First-principles data

Formula & Space group & System & Functional & Remark & Result \\
\hline
cubic Sc2O3 & Ia-3 & F on O's site next to interstitial H, charge -1, C1 symmetry, local vibrational mode: the highest of 3 & PBEsol at r²SCAN's lattice & - & harmonic wavenumber for a supercell of 80 lattice sites with single-k-point sampling 1360 cm^-1 \\
hydroxylated α-cristobalite SiO$_2$(101) (single silanols, 4.9 OH/nm²) & - & band of the bend of OH bonded to Hf and Si (mixed with the Si-O stretch of OH bonded to Si; one mode per cell) at the reacting site before the step O-Hf(OMe)3* → O-HfH(OMe)2* + H2C=O (earlier: Hf(OMe)4 monomer binds at O-H and loses OMe as MeOH), 1.6 nm² cell & rev-vdW-DF2 & such values missed their lab check in r2SCAN+rVV10 & harmonic frequency 940 cm^-1 \\
Si(100)-(2×1):H with one H bonded to each Si of every dimer & - & band of the C-C stretch of CH2 bonded to C and Si (mixed with the rock of CH3 bonded to C; wag of CH2 bonded to C and Si; the higher in wavenumber of 2 such; one mode per cell) at the reacting site after the step Si-H* + Si(nPr)Cl3 → Si-Si(nPr)Cl2* + HCl, 1.2 nm² cell & r²SCAN+rVV10 & the product may have lower forms & harmonic frequency 1077 cm^-1 \\
clean Mo(110) & - & band of the antisymmetric stretch of H bonded to B and Mo (mixed with the symmetric stretch of H bonded to B and Mo; one mode per cell) at the reacting site after the step BH3 → BH2* + H*, 1.1 nm² cell & rev-vdW-DF2 & such values missed their lab check in r2SCAN+rVV10; the product may have lower forms & harmonic frequency 1045 cm^-1 \\
hydroxylated monoclinic ZrO2(-111), with 4.5 bridging OH per nm² & - & gain peak (mostly the O-H stretch of hydrogen-bonded OH bonded to two Zr) in the infrared difference spectrum (after less before, reacting groups only, field normal to the surface, 20 cm-1 line width) of the step O-H* + HfCl4 → O-HfCl3* + HCl, 1.3 nm² cell & r²SCAN+rVV10 & such values missed their lab check in r2SCAN+rVV10; the product may have lower forms & harmonic frequency 3669 cm^-1 \\
clean Ir(111) & - & band of the twist of CH2 bonded to C and Ir (mixed with the rock of CH3 bonded to C; one mode per cell) at the reacting site after the step ZnEt* → Zn* + Et* (earlier: ZnEt2 dissociates at its bond to Et), 1.0 nm² cell & r²SCAN+rVV10 & such values missed their lab check in r2SCAN+rVV10; noisy force constants; the product may have lower forms & harmonic frequency 902 cm^-1; harmonic frequency ω of the deuterated analog (D for H) 652 cm^-1 \\
HfZrO4 & Pc & C on O's site next to C on O's site, polar orthorhombic phase, Hf and Zr in alternate (001) planes, charge +4, at a 4-fold site of O, C1 symmetry, local vibrational mode: the 2nd highest of 4 & PBEsol at r²SCAN's lattice & its lab check passed, but had no case like this; the structure may be metastable in r2SCAN & harmonic vibrational frequency 1098 cm^-1 \\
clean Ru(0001) & - & band of the antisymmetric C-H stretch of CH3 bonded to O (2 modes per cell) at the reacting site before the step OMe* → O* + CH3* (earlier: OMe is adsorbed alone), 1.0 nm² cell & r²SCAN+rVV10 & such values missed their lab check in r2SCAN+rVV10 & harmonic band position averaged over modes with intensities as weights 3096 cm^-1; anharmonic wavenumber estimated from a Morse potential 2964 cm^-1; harmonic frequency ω of the deuterated analog (D for H) 2298 cm^-1 \\
corundum (Al$_2$O$_3$) & - & Ge–C complex (Ge$_{\mathrm{Al}}$–C$_{\mathrm{O}}$), charge 0, C1 symmetry, local vibrational mode: the only one & HSE06 at r²SCAN's lattice & its lab check passed, but had no case like this & harmonic vibrational frequency 982 cm^-1 \\
β-Si3N4(0001) with 6.0 NH2 and 6.0 NH per nm² & - & band of the Ru-C stretch of CH bonded to two C and Ru (mixed with the skeletal bend at CH bonded to two C and Ru; one mode per cell) at the reacting site after the step Ru(chd)(CO)3 → Ru(chd)(CO)2* + CO (chd = 1,3-cyclohexadiene), 1.5 nm² cell & r²SCAN+rVV10 & such values missed their lab check in r2SCAN+rVV10; the product may have lower forms & harmonic frequency 445 cm^-1; harmonic frequency ω of the deuterated analog (D for H) 404 cm^-1 \\
cubic C & Fd$\bar{3}$m & N–Ge complex (N$_{\mathrm{C}}$–Ge$_{\mathrm{C}}$), charge -1, Cs symmetry, local vibrational mode: the only one & r²SCAN & - & harmonic vibrational frequency 1455 cm^-1; ν̃_harm (¹⁴N → ¹⁵N at the defect's N) 1431 cm^-1 \\
hydroxyl-terminated monoclinic HfO$_2$($\bar{1}$11) with 2.3 terminal and 2.3 bridged OH per nm² & - & band of the antisymmetric Si-C stretch of CH3 bonded to Si (mixed with the rock of CH3 bonded to Si; 2 modes per cell) at the reacting site after the step O-H* + SiMe3Cl → O-SiMe3* + HCl, 1.3 nm² cell & r²SCAN+rVV10 & such values missed their lab check in r2SCAN+rVV10; the product may have lower forms & harmonic band position averaged over modes with intensities as weights 680 cm^-1; harmonic frequency ω of the deuterated analog (D for H) 554 cm^-1 \\
GaAs & - & Si–S complex (Si$_{\mathrm{Ga}}$–S$_{\mathrm{As}}$), charge 0, C3v symmetry, local vibrational mode: the 2nd highest of 3, shared by the defect's S and Si, 2-fold degenerate & r²SCAN & - & harmonic vibrational frequency 322 cm^-1; harmonic wavenumber for a supercell of 64 lattice sites with single-k-point sampling 325 cm^-1; harmonic LVM frequency with the defect's S as S-34 instead of S-32 318 cm^-1; harmonic vibrational frequency with silicon-30 substituted for the defect's silicon-28 atom 315 cm^-1 \\
CdTe & - & P–P complex (P$_{\mathrm{Te}}$–P$_{\mathrm{Te}}$), charge +1, C2v symmetry, local vibrational mode: the 3rd highest of 5, shared by the defect's P and P & PBEsol at r²SCAN's lattice & - & harmonic wavenumber for a supercell of 64 lattice sites with single-k-point sampling 245 cm^-1 \\
2H-WSe$_2$ & - & H–vacancy complex (H$_{\mathrm{i}}$–V$_{\mathrm{W}}$), 2H polytype, at the measured lattice, charge -2, Cs but nearly C2v symmetry, local vibrational mode: the 3rd highest of 3, a bend or wag of H across its bonds to W and W & r²SCAN & - & harmonic vibrational frequency 824 cm^-1; harmonic frequency with the defect's H replaced by D 585 cm^-1 \\
2H-MoS$_2$ & - & O–O complex (O$_{\mathrm{S}}$–O$_{\mathrm{S}}$), 2H polytype, at the measured lattice, charge 0, D3h symmetry, local vibrational mode: the 2nd highest of 4, shared by the defect's O and O & r²SCAN & - & harmonic vibrational frequency 530 cm^-1; harmonic vibrational wavenumber after ¹⁶O → ¹⁸O substitution of both defect O atoms 511 cm^-1 \\
clean Al(111) & - & band of the Al-Mo stretch of Mo bonded to three Al, two Cl and two O (mixed with the motion of the slab's own bonds; one mode per cell) at the reacting site after the step MoO2Cl2 → MoO2Cl* + Cl*, 1.1 nm² cell & GGA-PBEsol & such values missed their lab check in r2SCAN+rVV10; the product may have lower forms; less sure, as it couples to atoms that were held & harmonic frequency 337 cm^-1 \\
clean W(110) & - & band of the symmetric C-H stretch of CH2 bonded to C and Ru (2 modes per cell) at the reacting site after the step Ru(dmbd)(CO)3 → Ru(dmbd)(CO)2* + CO* (dmbd = 2,3-dimethylbutadiene), 1.1 nm² cell & rev-vdW-DF2 & such values missed their lab check in r2SCAN+rVV10; the product may have lower forms & harmonic band position averaged over modes with intensities as weights 3035 cm^-1 \\
bare Au(111) & - & band of the antisymmetric deformation of CH3 bonded to N (4 modes per cell) at the reacting site after the step SiMe3(NMe2) → SiMe3* + NMe2*, 1.2 nm² cell & GGA-PBEsol & such values missed their lab check in r2SCAN+rVV10; the real surface's full reconstruction is left out; the product may have lower forms & harmonic band position averaged over modes with intensities as weights 1395 cm^-1 \\
GaP & - & Si–Si complex (Si$_{\mathrm{Ga}}$–Si$_{\mathrm{Ga}}$), charge 0, Cs symmetry, local vibrational mode: the 2nd highest of 6 & RPBE at r²SCAN's lattice & the structure may be metastable in r2SCAN & harmonic wavenumber for a supercell of 64 lattice sites with single-k-point sampling 482 cm^-1 \\
GaN & - & Si–Ca complex (Si$_{\mathrm{Ga}}$–Ca$_{\mathrm{Ga}}$), charge 0, C1 symmetry, local vibrational mode: the highest of 9, mainly a stretch of N-Si & RPBE at r²SCAN's lattice & - & harmonic vibrational frequency 876 cm^-1 \\
rhombohedral LaAlO$_3$ & R$\bar{3}$c & N atom occupying an O lattice site (N$_{\mathrm{O}}$), charge +3, C1 symmetry, local vibrational mode: the highest of 3 found about its light atoms & HSE06 at r²SCAN's lattice & its lab check passed, but had no case like this & harmonic vibrational frequency 967 cm^-1 \\
H/Ge(111) at 1 ML coverage (one H atop each surface Ge) & - & band of the bend of GeH bonded to three Ge (8 modes per cell) at the reacting site after the step Ge-H* + Hf(NMe2)4 → Ge-Hf(NMe2)3* + HNMe2, 1.2 nm² cell & GGA-PBEsol & the product may have lower forms & harmonic band position averaged over modes with intensities as weights 543 cm^-1 \\
amorphous InGaZnO$_4$ surface with 6.9 OH groups per nm² & - & loss peak (mostly the symmetric C-H stretch of CH3 bonded to C) in the infrared difference spectrum (after less before, reacting groups only, field normal to the surface, 20 cm-1 line width) of the step O-H* + O-SiH2(NEt2)* → (O)2SiH2* + HNEt2 (earlier: SiH2(NEt2)2 binds at O-H and loses NEt2 as HNEt2), 1.2 nm² cell & r²SCAN+rVV10 & such values missed their lab check in r2SCAN+rVV10; one small patch, and a learned potential made the glass; the product may have lower forms & harmonic frequency 3019 cm^-1 \\